| formula | space group | case | theory | remark | result |
|---|---|---|---|---|---|
| CaMnSi | P4/nmm | (100) surface, 5.8 Å film | DFT (PBE) | - | density of states within about 0.2 eV of the Fermi level 0.634 states/eV per atom; spin polarisation near the Fermi level -1.55 %; largest spin moment on one atom 2.791 μB |
| FePTe3 | #12 | - | RPBE | doubtful | density of states within about 0.2 eV of the Fermi level 0.680 states/eV per atom |